First-principles data

At the r²SCAN level, C at the Si position adjacent to a N vacancy (CSi–VN) in beta-Si3N4 (charge -1, on the N site with 3 Si at 1.73 to 1.74 Å) (remark: such values missed their lab check; the frozen core may make Si's shifts 10 to 20% too large) shows a Si 2p initial-state CLS (binding-energy scale, perfect-crystal reference) of one atom at a distance of 2.1 Å from the defect centre of -0.60 eV, a Si 2p initial-state CLS (binding-energy scale, perfect-crystal reference) of one atom at a distance of 2.2 Å from the defect centre of -0.52 eV, a Si 2p ΔBE (initial state, defective minus perfect crystal, 2-atom average at 2.9 Å from the defect center) of -0.48 eV, a Si 2p initial-state CLS (binding-energy scale, perfect-crystal reference) of one atom at a distance of 3.1 Å from the defect centre of -0.51 eV, a Si 2p initial-state CLS (binding-energy scale, perfect-crystal reference) of one atom at a distance of 3.4 Å from the defect centre of -0.60 eV and a Si 2p initial-state CLS (binding-energy scale, perfect-crystal reference) of one atom at a distance of 3.6 Å from the defect centre of -0.76 eV.
At the r²SCAN level, F at the O position adjacent to Zr at the Si position (FO–ZrSi) in α-quartz SiO2 (P3221) (charge -1) (remark: such values missed their lab check) shows a Si 2p initial-state CLS (binding-energy scale, perfect-crystal reference) of one atom at a distance of 4.1 Å from the defect centre of -1.15 eV.
According to r²SCAN, As on Si's site next to Se on Si's site in diamond cubic Si (Fd-3m) (charge +1) (remark: such values missed their lab check; one k-point can split like atoms by about 0.3 eV; the frozen core may make Si's shifts 10 to 20% too large) has a Si 2p ΔBE (initial state, defective minus perfect crystal, 3-atom average at 2.9 Å from the defect center) of 1.06 eV, a Si 2p ΔBE (initial state, defective minus perfect crystal, 3-atom average at 3.3 Å from the defect center) of 0.48 eV, a Si 2p ΔBE (initial state, defective minus perfect crystal, 2-atom average at 3.9 Å from the defect center) of 0.40 eV, a Si 2p ΔBE (initial state, defective minus perfect crystal, 5-atom average at 4.1 Å from the defect center) of 0.29 eV and a Si 2p ΔBE (initial state, defective minus perfect crystal, 3-atom average at 4.6 Å from the defect center) of 0.26 eV.
At the r²SCAN level, the O interstitial (O_i) in 4H-SiC (4H polytype, charge -2) (remark: such values missed their lab check; the frozen core may make Si's shifts 10 to 20% too large) shows a Si 2p ΔBE (initial state, defective minus perfect crystal, 4-atom average at 1.8 Å from the defect center) of -0.74 eV and a Si 2p ΔBE (initial state, defective minus perfect crystal, 5-atom average at 3.6 Å from the defect center) of -0.84 eV.